DFT results

The interchange of one B atom and one Sr atom in B₆Sr [Pm-3m, No. 221] (charge: 0) was studied in r²SCAN (remark: ends as another defect, in which an exchanged atom lies far from the site that it was given), where its energy to exchange two nearby atoms equals 14.53 eV.

Within r²SCAN, the interchange of one Ba atom and one Ru atom in 6H-BaO₃Ru [P6₃/mmc, No. 194] (charge: 0) is found to have an energy to exchange two nearby atoms of 7.15 eV.

Within r²SCAN, the interchange of one F atom and one O atom in AgF₂O₆S₂ [P2₁/c, No. 14] (charge: 0) is found to have an energy to exchange two nearby atoms of 0.20 eV.

The interchange of one Sc atom and one Ti atom in Ba₅O₁₅ScTi₄ [Cm, No. 8] (charge: 0) was studied in r²SCAN, where its energy to exchange two nearby atoms equals -0.08 eV.

Within r²SCAN, the interchange of one Mn atom and one Ta atom in B₄Mn₂Ta [Immm, No. 71] (charge: 0) is found to have an energy to exchange two nearby atoms of 1.84 eV.

Within r²SCAN, the interchange of one S atom and one Y atom in rock-salt SY (charge: 0) (remark: ends as another defect, in which an exchanged atom lies far from the site that it was given) is found to have an energy to exchange two nearby atoms of 10.41 eV.

Ba and Sr on each other's sites in BaSr3Ti4O12 [I4mm] (charge: 0) was studied in r²SCAN, where its energy to exchange two nearby atoms equals -0.02 eV.

The interchange of one Pd atom and one Sr atom in P₂Pd₂Sr [I4/mmm, No. 139] (charge: 0) was studied in r²SCAN, where its energy to exchange two nearby atoms equals 4.12 eV.

Within r²SCAN, the interchange of one Al atom and one Zn atom in AlPSZn [R3m, No. 160] (charge: 0) is found to have an energy to exchange two nearby atoms of 0.54 eV.

Ag and Mg on each other's sites in GdMgAg [P-62m] (charge: 0) was studied in r²SCAN, where its energy to exchange two nearby atoms equals 0.81 eV.

Within r²SCAN, C and Mn on each other's sites in Mn23C6 [Fm-3m] (charge: 0) (remark: ends as another defect, in which an exchanged atom lies far from the site that it was given) is found to have an energy to exchange two nearby atoms of 4.01 eV.

The interchange of one Mo atom and one Se atom in 3R-MoSe₂ [R3m, No. 160] (charge: 0) was studied in r2SCAN+rVV10, where its energy to exchange two nearby atoms equals 8.01 eV.

Within r²SCAN, Nb and Pb on each other's sites in PbNb3S6 [P63/mcm] (charge: 0) is found to have an energy to exchange two nearby atoms of 5.75 eV.

Within r2SCAN+U, the interchange of one Ba atom and one La atom in Ba₂LaO₉Ti₃ [Cmmm, No. 65] (charge: 0) is found to have an energy to exchange two nearby atoms of 0.13 eV.

The interchange of one In atom and one Mo atom in orthorhombic In₂Mo₃O₁₂ (charge: 0) was studied in r²SCAN, where its energy to exchange two nearby atoms equals 4.96 eV.

The interchange of one Bi atom and one In atom in BiIn₂S₄ [P4/nnc, No. 126] (charge: 0) was studied in r2SCAN+rVV10, where its energy to exchange two nearby atoms equals 0.93 eV.

Within r2SCAN+rVV10, the interchange of one S atom and one Sn atom in 4H-S₂Sn [P6₃mc, No. 186] (charge: 0) (remark: ends as another defect, in which an exchanged atom lies far from the site that it was given) is found to have an energy to exchange two nearby atoms of 4.04 eV.

Ge and V on each other's sites in A15 V3Ge [Pm-3n] (charge: 0) was studied in r²SCAN, where its energy to exchange two nearby atoms equals 1.31 eV.

Within r²SCAN, Sb and Sc on each other's sites in half-Heusler ScPtSb [F-43m] (charge: 0) is found to have an energy to exchange two nearby atoms of 4.89 eV.

The interchange of one Fe atom and one Si atom in Fe₂Sc₃Si₃ [Cmcm, No. 63] (charge: 0) was studied in r²SCAN, where its energy to exchange two nearby atoms equals 2.06 eV.

Within r²SCAN, the interchange of one Al atom and one Ga atom in AlGaP₂ [R3m, No. 160] (charge: 0) is found to have an energy to exchange two nearby atoms of 0.00 eV.

Cr and P on each other's sites in CrP4 [C2/c] (charge: 0) was studied in r²SCAN, where its energy to exchange two nearby atoms equals 2.79 eV.

The interchange of one Al atom and one Ta atom in AlCTa₂ MAX phase (charge: 0) was studied in r²SCAN, where its energy to exchange two nearby atoms equals 2.49 eV.

The interchange of one B atom and one Mg atom in B₄Mg [Pnma, No. 62] (charge: 0) was studied in r²SCAN (remark: ends as another defect, in which an exchanged atom lies far from the site that it was given), where its energy to exchange two nearby atoms equals 7.02 eV.